CaLaPd2As2 [P-3m1], -2.25% equibiaxial strain in (0001) by SevenNet-l3i5 (machine-learned potential) => energy relative to the unstrained cell 11.31 meV/atom, mean in-plane stress, positive in tension -3.649 GPa
Hg4SSe2Te [R3m], -1.5% equibiaxial strain in (10-10) by DFT-PBEsol => energy relative to the unstrained cell 2.515 meV/atom, mean in-plane stress, positive in tension -0.949 GPa
Ga5Al3Se7S [P3m1], +4.5% shear, axes [11-20] and [0001] by PET-OMat-S+D3(BJ) (machine-learned potential) => energy relative to the unstrained cell 1.109 meV/atom, shear stress 0.291 GPa
potassium tetrachloroplumbate(II) [C2/m], +0.8% equibiaxial strain in (001) by PET-OMAD-S (machine-learned potential) => energy relative to the unstrained cell 0.306 meV/atom, mean in-plane stress, positive in tension 0.200 GPa
Pb3Sn3S4Se2 [P3m1], -3% axial strain along [11-20] at fixed cross-section by DFT-PBEsol => energy relative to the unstrained cell 7.421 meV/atom, uniaxial stress, positive in tension -3.194 GPa
FeCo7 [Fm-3m], biaxially strained by +2% in the (001) plane, cell otherwise fixed by CHGNet 0.3.0 (machine-learned potential) => energy relative to the unstrained cell 6.697 meV/atom, mean in-plane stress, positive in tension 5.206 GPa
Ca4FeNi2C5 [C2/m], -3% biaxial strain in the (001) plane by DFT-PBEsol (remark: not the ground state; doubtful) => energy relative to the unstrained cell 9.965 meV/atom
Cd5HgS3Te3 [Cm], biaxially strained by +1.6% in the (001) plane, cell otherwise fixed by Stillinger-Weber (force field) => energy relative to the unstrained cell 5.102 meV/atom, mean in-plane stress, positive in tension 1.720 GPa
Mg2HgZnS4 [Cm], biaxially strained by +3% in the (010) plane, cell otherwise fixed by PET-OMat-S (machine-learned potential) => energy relative to the unstrained cell 15.99 meV/atom, mean in-plane stress, positive in tension 3.468 GPa
diarsenic triselenide [C2/m], uniaxial [010] strain of +1% by PET-OMAD-S+D3(BJ) (machine-learned potential) => energy relative to the unstrained cell 0.340 meV/atom, uniaxial stress, positive in tension 0.539 GPa
Zr5Ru4In [P4/mmm], uniaxial [100] strain of +1.2% by DFT (r2SCAN) => energy relative to the unstrained cell 2.054 meV/atom, uniaxial stress, positive in tension 2.929 GPa
wurtzite aluminium nitride [P6_3mc], +2.25% shear, axes [11-20] and [1-100] by CHGNet 0.3.0 (machine-learned potential) => energy relative to the unstrained cell 1.146 meV/atom, shear stress 1.574 GPa